## freestanding (101)-oriented monoclinic HfO2 (P21/c) thin film with a thickness of 8 cation layers, with 3 H2O taken up on each face per 41 Å² cell
r2SCAN+rVV10 results
remark: not checked against measurements
mean bond length of H2O bound to 1 cation (at the surface): 2.33 Å
mean Bader charge of H2O bound to 1 cation (at the surface): 0.03 e